Calculated properties

formula & space group & theory & result \\
\hline
CuYS$_2$ & P2$_1$2$_1$2$_1$ & GW (G0W0 from r²SCAN) & calculated E$_g$^dir 2.25 eV; calculated band-gap energy (incl. SOC) 2.24 eV; calculated spin-orbit-corrected direct band-gap energy 2.24 eV \\
In$_2$Rh$_3$Mn & P$\bar{3}$m1 & r²SCAN+SOC & magnetocrystalline anisotropy K -0.0061 MJ/m³; magnetocrystalline energy -0.0036 meV per magnetic atom \\